Simulation summary

DFT-LDA predicts that a stack of 5 WSe2 monolayers arranged as AbA CaC AcA CaC AbA (sites lettered from the bottom, anions in capitals) (remark: not checked against measurements; the LDA lacks long-range dispersion) has an interlayer binding energy per unit area per interface of 12.92 meV/Å^2.
rev-vdW-DF2 predicts that an antiparallel bilayer of MoS2 sliding from AbA BaB to AbA CbC stacking (sites lettered from the bottom, anions in capitals) (remark: not checked against measurements; sensitive to the choice of valence shells) has an AbA BaB interlayer binding energy of 22.61 meV/Å^2, a sliding energy barrier from AbA BaB stacking of 22.66 meV per unit cell, an interlayer sliding barrier per unit area starting from the AbA BaB configuration of 2.616 meV/Å^2, a barrier to interlayer slip out of AbA CbC stacking of 6.10 meV per unit cell and a peak shear stress τ_peak for interlayer slip from AbA BaB stacking of 594 MPa.